DFT results

| formula | case | theory | result |
|---|---|---|---|
| layered hexagonal ZnO alloyed with Na and Al (8.33% and 8.33% of the cation sublattice, respectively), flat layers imposed | stress-free, Zn<sub>40</sub>Na<sub>4</sub>Al<sub>4</sub>O<sub>48</sub> SQS supercell, one configuration | r²SCAN+rVV10 | effective CN of Zn 4.4; mean bond length around Zn 2.025 Å; effective CN of Na 4.8; mean bond length around Na 2.201 Å; effective CN of Al 4.7; mean bond length around Al 1.867 Å |
| rs-Zn<sub>0.67</sub>Mg<sub>0.33</sub>O with 4.17 cation% Be | stress-free, Zn<sub>30</sub>Mg<sub>16</sub>Be<sub>2</sub>O<sub>48</sub> SQS supercell, one configuration | r²SCAN+rVV10 | effective CN of Zn 5.9; mean bond length around Zn 2.119 Å; effective CN of Mg 5.9; mean bond length around Mg 2.100 Å; effective CN of Be 3.0; mean bond length around Be 1.627 Å |